1. Sc3SiS2 [Immm, orthorhombic]: r²SCAN+rVV10 formation energy -1.73 eV per atom
2. GaGeO3 [P-31m, trigonal]: DFT (PBEsol) formation energy -1.71 eV per atom
3. Sr4Rh [Cmce, orthorhombic]: DFT (r2SCAN) formation energy -0.17 eV per atom
4. Cr3BO6 [Pnma, orthorhombic]: DFT (r2SCAN) formation energy -2.46 eV per atom
5. Rh6TlSb4 [P-6m2, hexagonal]: DFT (r2SCAN) formation energy -0.36 eV per atom
6. 1T-ZrS2: optB86b-vdW formation energy -1.64 eV per atom; vs experiment: formation enthalpy = -577.4 kJ/mol (hexagonal, 298 K)
7. CdBe15Te8S8 [C2, monoclinic]: r²SCANh formation energy -0.77 eV per atom
8. La7Ag8InO16 [R-3m]: B3LYP formation energy -2.28 eV per atom
9. MgHfIr2 [Fm-3m]: DFT (r2SCAN) formation energy -0.91 eV per atom
10. YAlSe3 [P2_1/c, monoclinic]: r²SCAN+rVV10 formation energy -1.56 eV per atom
11. PbHf2O5 [Pmmn, orthorhombic]: DFT (r2SCAN) formation energy -3.03 eV per atom
12. BeGa2O4 [P2_1/m, monoclinic]: DFT (r2SCAN) formation energy -2.29 eV per atom
13. Ba3Sc4O9 [R-3m, rhombohedral]: DFT (r2SCAN) formation energy -3.52 eV per atom
14. K2MgGeTe4 [I-42m, tetragonal]: vdW-DF-cx formation energy -0.71 eV per atom
15. Zn2TaN3 [Cmc21]: r²SCAN+rVV10 formation energy -0.72 eV per atom
16. La3AgSiS7 [P6_3, hexagonal]: DFT (r2SCAN) formation energy -1.86 eV per atom
17. Ti2GaSi3 [Amm2]: DFT (r2SCAN) formation energy -0.53 eV per atom
18. Ba3(BO3)As [P63/mmc]: r²SCAN+rVV10 formation energy -2.58 eV per atom
19. AgMgGaSe3 [C222_1, orthorhombic]: r²SCAN+rVV10 formation energy -0.82 eV per atom
20. LaAg3Sn2 [C2/m, monoclinic]: r²SCAN+rVV10 formation energy -0.38 eV per atom
21. MoPt [Pmma]: r²SCAN+rVV10 formation energy -0.35 eV per atom
22. CaH [P4/nmm, tetragonal]: r²SCAN+rVV10 formation energy -0.50 eV per atom
23. K2CuP [Cmcm]: DFT (r2SCAN) formation energy -0.44 eV per atom
24. BaHf(BO3)2 [R-3c, rhombohedral]: r²SCAN+rVV10 formation energy -3.25 eV per atom